Simulation summary

Li11Fe4N8 (C2) was studied in r2SCAN meta-GGA, where its ΔE_f equals -0.52 eV per atom.
Within r2SCAN+U, CrMoO4 (Cm) is found to have a ΔE_f of -2.15 eV per atom.
VOsIrZn (F-43m) was studied in GGA-PBE, where its ΔE_f equals -0.24 eV per atom.
Within r2SCAN meta-GGA, Mn2Co5As (P4/mmm) is found to have a ΔE_f of -0.14 eV per atom.
CaAlBO4 (I-4) was studied in GGA-PBE, where its ΔE_f equals -2.85 eV per atom.
BaSe11O23 (Pc) was studied in r2SCAN+rVV10, where its ΔE_f equals -0.93 eV per atom.
MnVO4 (P-1) was studied in GGA-PBE, where its ΔE_f equals -2.01 eV per atom.
Within r2SCAN meta-GGA, Sr2EuSnS4 (P4/mmm) is found to have a ΔE_f of -1.94 eV per atom.
Cd2MnBr6 (P-31m) was studied in r2SCAN+rVV10, where its ΔE_f equals -1.10 eV per atom.
BiAu3I6 (P312) was studied in r2SCAN+rVV10, where its ΔE_f equals -0.19 eV per atom.
Dy2NiO4 (Pbam) was studied in r2SCAN+U, where its ΔE_f equals -3.07 eV per atom.
RhPt4Ga3 (Pbam) was studied in GGA-PBE, where its ΔE_f equals -0.56 eV per atom.